crystal	symmetry	theory	remark	result
GdBrCl	P63mc	r2SCAN+rVV10	the magnetic order is undecided	largest atomic magnetic moment 7.30 Bohr magnetons; spontaneous magnetization 1.12 T; E(lowest non-FM order) − E(FM) 0.0 meV per magnetic atom
CrRuP	P-62m	DFT (r2SCAN)	the magnetic order is undecided	largest atomic magnetic moment 2.93 Bohr magnetons; spontaneous magnetization 0.31 T; modulus of the electron spin polarization P(E_F) 14 %; E(lowest non-FM order) − E(FM) -107.5 meV per magnetic atom
FeCo2Al3	P4/mmm	DFT (r2SCAN)	-	largest atomic magnetic moment 2.07 Bohr magnetons; spontaneous magnetization 0.00 T; modulus of the electron spin polarization P(E_F) 0.00 %; E(lowest non-FM order) − E(FM) -19 meV per magnetic atom
YScVO4	Pnma	r2SCAN+U	-	largest atomic magnetic moment 2.13 Bohr magnetons; spontaneous magnetization 0.00 T; E(lowest non-FM order) − E(FM) -112 meV per magnetic atom